Simulation summary

At the evGW0@r2SCAN level, HBr phase III (at 1 GPa) shows a calculated lowest direct bandgap of 8.054 eV. According to HSE06 hybrid DFT, Sc₃Cd₃P₃SeS₂ (No. 8) has a calculated lowest direct bandgap of 3.004 eV. According to DFT (PBEsol), Pb₂BaF₆ (No. 71) (at 5 GPa) has a calculated lowest direct bandgap of 4.804 eV. At the M05-2X level, AlGaPSb (No. 24) shows a calculated lowest direct bandgap of 2.935 eV. According to HSE06 hybrid DFT, SrNa₂GeBr₆ (No. 146) has a calculated lowest direct bandgap of 4.550 eV. At the vdW-DF3-opt2 level, AlAgC₄N₄ (No. 215) shows a calculated lowest direct bandgap of 3.903 eV. At the mTASK level, LiIrS2 (R-3m) shows a calculated lowest direct bandgap of 2.012 eV. According to r2SCAN meta-GGA, Tl2MoO2S2 (C2/c) has a calculated lowest direct bandgap of 2.362 eV.